Calculated properties

Compound & Space group & Case & Theory & Remark & Result \\
\hline
O vacancy near the interface in HfO$_{2}$/SiO$_{2}$/Si(001) & - & 0.3 Å into the Si from interface 1, the upper (001) face of Si against SiO2, total charge 0, reaction: among the atoms of Si-Si + HCl, a step that breaks Si-Si, Hf-Cl and O-H and forms Si-H, Si-Cl and Si-H & r2SCAN & one path at one site in one model; a more direct path may be much lower; an end point may not be fully relaxed; more than one step, with one saddle converged; not checked against measurements & forward activation energy 1.82 eV \\
amorphous Al2O3 with 7.2 OH per nm² & - & C atom (bonded to 2 H, N and C) of intact adsorbed BuNH2, coverage 0.90 per nm² & r2SCAN+rVV10 & one small patch, and a learned potential made the glass; the surface is metastable, as it has a lower form & minimum bond distance r$_{min}$(C–H) 1.09 Å; length of the longest carbon–hydrogen bond 1.10 Å; interatomic distance between bonded C and N atoms 1.49 Å; C–C bond length 1.52 Å; vertical position with respect to the top non-H surface atom prior to adsorption 0.5 Å \\
4H-SiC & P63mc & Mn on Si's site, 4H polytype, charge +1, spin 1, on the hexagonal site of Si, about C3v symmetry, nucleus: C with 4 Si at 1.88 to 1.90 Å, 4.73 Å from the atom with the most spin, mean of 3 alike & r2SCAN on HSE06 geometries & may be spin-contaminated; in a test radical the isotropic part was over 25% off the all-electron value & isotropic ¹³C hyperfine coupling constant -0.22 MHz; axial component b of the carbon-13 hyperfine tensor (A∥ = a + 2b) -0.18 MHz \\
Mo(110)-(2×1) with 0.5 ML of O in threefold hollow sites & - & surface Mo atom (bonded to O and 10 Mo, and to In of the adsorbate; 1.1 Å below the adsorbate-free surface's top heavy atom) beside reacted InMe3 (split into CH3In (on Mo) and 2 × CH3 (on Mo)), coverage 0.89 × 10¹⁴ cm⁻² & r2SCAN ΔSCF on r2SCAN+rVV10 geometries & its lab check passed, but had no case like this; other products may be lower & molybdenum 3d5/2 electron binding energy below the Fermi level after calibration against a single experimental peak 228.04 eV; Mo 3d5/2 chemical shift referenced to the substrate's own Mo 3d5/2 line 0.14 eV; initial-state Mo 3d5/2 chemical shift referenced to the substrate signal 0.27 eV; final-state component of the Mo 3d5/2 CLS (referenced to the substrate line) -0.13 eV \\
gas-phase reaction Ti(N(CH3)2)4 + cyclo[NHSiH2NHSiH2] → Ti(cyclo[NSiH2NHSiH2])(N(CH3)2)3 + HN(CH3)2 & - & second reactant: a molecular model of a silazane ring of two Si; surface modeled: silicon nitride & ωB97M-V//ωB97X-D3(BJ) & - & ratio of the Eckart tunneling-corrected to the uncorrected rate constant for the highest TS at 100 °C 2.5; ratio of the Eckart tunneling-corrected to the uncorrected rate constant for the highest TS at 200 °C 1.8; ratio of the Eckart tunneling-corrected to the uncorrected rate constant for the highest TS at 300 °C 1.5; ratio of the Eckart tunneling-corrected to the uncorrected rate constant for the highest TS at 400 °C 1.3 \\
niobium trialuminide (Al$_{3}$Nb) & I4/mmm & disorder due to antisite defects, D022 phase, LRO parameter η = 0.00, with 1 fully ordered and 0 fully disordered, no thermal vibrations, isotropic average & PBEsol + Kubo-Greenwood & not checked against measurements; a cell changed shape, which a film might not allow & residual electrical resistivity 127 micro-ohm cm \\
reaction Ti(CH3CH(CH3)O)2(NH)* → Ti(CH3CH(CH3)O)2* + NH* on N/Ti-terminated TiN(100) & - & - & rev-vdW-DF2 & this method missed its lab check & forward activation barrier from the adsorbed reactant 2.40 eV \\
amorphous GaF$_{3}$ model & - & reaction Ga* + 3 F* + 3 Sn(acac)2(g) → Ga vacancy + Ga(acac)3(g) + 3 SnF(acac)(g) at a top Ga atom (originally bonded to 5 F), surface unit cell of 1.39 nm² & RPBE//r2SCAN+rVV10 & r2SCAN+rVV10 missed its lab check on which materials etch; one site of one small amorphous model & overall ΔE per removed atom -0.18 eV \\
amorphous HfO2 with 6.7 OH per nm² & - & inhibitor layer of diethyl disulfide (bound by Et2S2 → Et2S2*), 1.19 nm² cell & HSE06-D3(BJ)//r2SCAN+rVV10 & r2SCAN+rVV10 missed its lab check on layers' densities and losses; one more molecule would fit; one patch of a glass that a learned potential made; this layer may not form & reaction energy per molecule for raising the grafting density from 0 to 0.8 nm⁻² -1.46 eV; reaction energy per molecule for raising the grafting density from 0.8 to 1.7 nm⁻² -0.77 eV \\
polar orthorhombic ZrO$_{2}$ with Ti substituting for 6.25% of the cations & - & (001)-oriented film at +1% epitaxial strain, biaxial, one Zr$_{30}$Ti$_{2}$O$_{64}$ special quasirandom structure, uniform switching through the t-phase & HSE06 on r2SCAN+rVV10 geometries & the tetragonal structure is distorted & theoretical energy band gap (at the transition state) 5.03 eV \\
second transition state in the aqueous cleavage of the Si-O bond of Si(CH3)(OH)2-OSiH3 (a cluster model of a low-k organosilicate) by HF2⁻ & - & 3 further explicit waters, etchant at 1 mol/L, associative path; at this point: Si-O breaks and H transfer & ωB97M-V/SMD//B3LYP-D4 & - & Wiberg bond order between the central Si and the leaving O 0.38; IAO partial charge of the central Si 1.82 e; intrinsic atomic orbital (IAO) charge of the departing oxygen -0.93 e \\
amorphous Al$_{3}$O$_{3}$N with one added Mg atom & - & q = +2, ensemble mean over amorphous models, lowest-energy site in each & r2SCAN & a learned potential made the glass & Bader charge of Mg 1.75 e; total spin moment M$_{tot}$ 0 Bohr magnetons \\
gas-phase reaction CH3NCNCH3 → CH3NC + CH3N & - & - & RPBE//PBE0-D3(BJ) & not checked against measurements & reaction enthalpy Δ$_{r}$H at T = 298 K 325.2 kJ mol⁻¹ \\
amorphous multicomponent oxide with In, Ga and Zn cations in a mole ratio of 3:1:2 & - & O atom (of a hydroxyl; neighbours Zn at 2.02 Å (which has 4 O), In at 2.13 Å (5 O), In at 2.38 Å (5 O); H at 0.970 Å; 0.97 Å from the defect) at interstitial H (charge +1; as a hydroxyl; nearest metals Zn at 2.5 Å, In at 2.5 Å, Zn at 2.7 Å, In at 2.8 Å and Ga at 3.5 Å), 1 eV broadening, energies calibrated against the measured ZnO peak & r2SCAN with half a core hole & such values missed their lab check; a learned potential made the glass; includes a lasting rearrangement of the glass & O K-edge absorption threshold (taken at a cross-section of 0.25 Mb) 533.82 eV; absorption-weighted mean photon energy ⟨E⟩ at the O K edge from 528 to 548 eV 540.16 eV; O K-edge XANES peak energy (peak 1 of 3) 536.3 eV; O K-edge absorption peak energy (2nd of 3 peaks) 543.5 eV; energy of the 3rd of 3 peaks in the O K-edge XAS spectrum 547.0 eV \\
(0001) surface of AlN with 3/4 of the first-layer aluminum atoms bonded to NH$_{2}$ and 1/4 to NH$_{3}$ & - & etch step *Al + *NH2 + HI(g) → *Al-I + NH3(g) (HI turning NH2 into NH3), 1.00 nm² supercell & r2SCAN+rVV10 & one edge is a state of the slab's back; other bonds change too; the polar slab has an unscreened field & theoretical HOMO–LUMO gap of the thin slab after the step (including surface states, any gaseous product removed) 1.82 eV \\
tetragonal (P42/nmc) Hf0.5Zr0.5O2 with La on 3.12% of the cation sites, Al on 3.12% of the cation sites and compensating vacancies on 1.56% of the O sites & - & stress-free, one quasi-random Hf15Zr15LaAlO63 cell & PBEsol & not checked against measurements; the tetragonal cell is distorted, and is tetragonal only on average & smallest of the three pseudocubic lattice parameters 5.083 Å; intermediate edge length of the pseudocubic cell 5.103 Å; longest edge of the pseudocubic cell 5.118 Å \\
CH$_{3}$N(CH)CH$_{3}$(ads) on W(110) & - & - & rev-vdW-DF2 & this method missed its lab check & formation energy taking CH$_{4}$(g), NH$_{3}$(g) and H$_{2}$(g) as reference states 1.51 eV \\
Li in place of Zn at the 180° domain wall on (10-10) in wurtzite ZnO & - & the zigzag inversion boundary IDB*, charge -1, one defect per 101 Å² of wall, wall moving held flat & PBEsol on r2SCAN+rVV10 geometries & not checked against measurements & energy barrier for moving the defect-free domain wall over the same wall area 1.460 eV \\
a-InGaZnO$_{4}$ obtained at a quenching rate of 270 K ps⁻¹ & - & O atom (bonded to 1 Ga and 3 Zn; 3.59 Å from the defect) at an O vacancy holding two H (charge +2; as one H on metal and a hydroxyl; the missing O was bonded to 2 In, 1 Ga and 1 Zn; nearest metals Ga at 1.7 Å, Zn at 2.2 Å, In at 2.3 Å, In at 2.3 Å and In at 3.7 Å) & HSE06 on r2SCAN geometries & such values missed their lab check; a learned potential made the glass & C_Q (e²qQ/h) of ¹⁷O -4.33 MHz \\
dissociative ionization of gas-phase OsBr$_{2}$ by electron impact to give OsBr⁺ + Br + 2e⁻ & - & - & r2SCAN-D4//ωB97X-D3(BJ) & not checked against measurements; includes a large, rough spin-orbit shift & thermochemical threshold at 0 K 11.87 eV \\
wurtzite Al0.67Sc0.33N with Ca on 8.33% of the cation sites and Hf on 8.33% of the cation sites & - & stress-free, one quasi-random Al24Sc16Hf4Ca4N48 cell & r2SCAN+rVV10 & - & volumetric mass density 4.090 g/cm3; effective polar-mode frequency perpendicular to the c-axis 575 cm-1; effective polar phonon frequency along c 421 cm-1 \\
rearranged hydroxyl-terminated (OH) hexagonal La$_{2}$O$_{3}$(0001) slab after HCl adsorption at 3.3 molecules nm⁻² & - & surface unit cell of 1.20 nm² & r2SCAN+rVV10 & a rebuilt layer, which a real surface needn't reach & ⟨q$_{Bader}$⟩ before modification, surface La sites taking up 2 added Cl 2.14 e; mean atoms-in-molecules (AIM) Bader charge after the modification for surface La having 2 added Cl in its coordination shell 2.17 e; mean interatomic distance, prior to modification, along the La–O back bonds that stay intact, for surface La binding 2 added Cl 2.462 Å; mean bond distance from surface La carrying 2 added Cl to its back-bonded O neighbors, intact bonds, after modification 2.499 Å \\
bare Au(111) & - & ordered monolayer of the phosphonic acid C10H6F17O3P (R-PO(OH)2 → RPO3H* + ½ H2, R = 1H,1H,2H,2H-perfluorodecyl), 2.75 molecules per nm², 1 per cell & BEEF-vdW on rev-vdW-DF2 geometries & not checked against measurements; without the herringbone reconstruction & grafting energy per molecule from the vapour onto the ungrafted surface (favourable when negative) -0.86 eV; work function of the bare surface 5.37 eV \\
clean Si(001)-2×1, with its top layer of Ge & - & reaction As (second layer) + Ge (top layer) → As (top layer) + Ge (second layer) (direct exchange between the top two layers; the two bonded atoms swap places directly, with no adatom or vacancy to help), 2.36 nm² cell & r2SCAN+rVV10 & - & ZPE(final state) − ZPE(initial state) 0.01 eV \\
gaseous chlorodiethylaluminium (AlEt2Cl) & - & C atom (bonded to 2 H, C and Al; one of 2 alike), isolated molecule & HSE06 ΔSCF on r2SCAN+rVV10 geometries & its lab check passed, but lacked some of these elements & C 1s photoelectron peak position on a vacuum-referenced binding-energy scale calibrated with one experimental line 289.85 eV; ΔE$_{B}$(C 1s) relative to C bound to 4 H in CH$_{4}$(g) -0.99 eV \\
amorphous multicomponent oxide with In, Ga and Zn cations in a mole ratio of 4:2:3 & - & O atom (bonded to 1 In, 1 Ga and 2 Zn; 3.03 Å from the defect) at interstitial H (charge -1; as H on metal; nearest metals Ga at 1.6 Å, Zn at 2.0 Å, In at 2.7 Å, Zn at 3.0 Å and Zn at 3.3 Å) & LAK on r2SCAN geometries & such values missed their lab check; a learned potential made the glass; usually not the lowest form at this charge & C_Q (e²qQ/h) of ¹⁷O -2.00 MHz \\
B3 aluminium phosphide & - & substitutional O impurity at the P site & HSE06 & this method missed its lab check on levels & ZPL energy for hole capture by the 0 charge state 1.76 eV; Franck–Condon relaxation energy on hole trapping by the 0 charge state 0.47 eV; average vibrational quantum for hole capture by a center of charge 0 38 meV; Huang–Rhys factor S (lower bound, hole capture, q = 0) 12.4; classical activation energy for non-radiative capture of a hole by the defect with charge 0 0.88 eV; PL peak position for radiative hole capture by the 0 charge state 1.29 eV \\
Ir(111) with adsorbed C$_{2}$H$_{2}$ and no other surface species or termination layer & - & molecular adsorption, coverage 0.98 nm⁻² & RPBE & - & minimum C-Ir distance between adsorbate C and surface Ir 2.04 Å \\
gas-phase ion-pair formation e⁻ + Mo(MeCp)(CO)2(NO) → Mo(MeCp)(CO)2⁺ + NO⁻ + e⁻ & - & - & PBE0-D3(BJ)//ωB97X-D3(BJ) & not checked against measurements; a ground state's spin is unsure & thermochemical threshold at 0 K 10.06 eV \\
beta-silicon nitride & - & substitutional Zr impurity at the Si site & HSE06 & - & emission FWHM at 300 K for hole capture in charge state -1 0.68 eV \\
V_O in amorphous In-Zn-O (In:Zn = 2:1 at. ratio) & - & realization no. 2 of the 168-atom cell & HISS + transition-state theory with r2SCAN prefactors & a learned potential made the glass; not checked against measurements; the highest saddle's energy is only estimated & E$_{a}$ from an Arrhenius fit of the defect diffusivity over 100–400 °C, charge state +2 1.32 eV; log10 of the Arrhenius prefactor of the diffusivity in cm²/s for charge +2 between 100 and 400 °C -0.1 \\
Ga$_{2}$O$_{3}$ with an amorphous structure & - & O atom (bonded to 3 Ga; 3.70 Å from the defect) at an O vacancy holding two H (charge +2; as one H on metal and a hydroxyl; the missing O was bonded to 3 Ga; nearest metals Ga at 1.8 Å, Ga at 1.9 Å, Ga at 2.4 Å, Ga at 3.1 Å and Ga at 3.5 Å) & LAK on r2SCAN geometries & such values missed their lab check; a learned potential made the glass & C_Q (e²qQ/h) of ¹⁷O 4.83 MHz \\